Computed values

[r2SCAN+rVV10] K3Ca2US6 (C2/m): conduction-band effective mass = 8.10 m₀
[r2SCAN+rVV10] SrPb5S6 (C2/m): electron density-of-states effective mass = 0.30 m₀, effective DOS Nc (T = 300 K) = 4e+18 cm^-3, energy separation to the next conduction band = 0.79 eV, effective mass of a hole (m*h) = 0.36 m₀, density of states effective mass of holes = 0.46 m₀, effective density of states at the valence band edge at 300 K = 7.8e+18 cm^-3
[r2SCAN] RbK2CeF8 (I-4m2): saturation magnetization = 0.053 T, spin polarization at EF = -100 %
[r2SCAN+rVV10] MnI2Br5 (I4): absolute local spin moment on Mn including SOC = 4.23 μ_B
[r2SCAN shifted to the HSE06 gap] CaSeO4 (I41/a): refractive index at 589 nm (E ⊥ c) = 1.81, refractive index at 589 nm for light polarized along c = 1.77
[r2SCAN+rVV10] PdSe2S4Cl2 (P-1): minimum S–S interatomic distance = 2.03 Å, nearest-neighbour Se–S distance = 2.26 Å, nearest-neighbour Pd–Cl distance = 2.31 Å
[HSE06] C10H15ClCuN2O2S (P-1): largest unsigned sphere-projected magnetic moment among copper sites = 0.65 μ_B
[r2SCAN] La2RhAgGa (P21/m): formation enthalpy = -0.6 eV atom⁻¹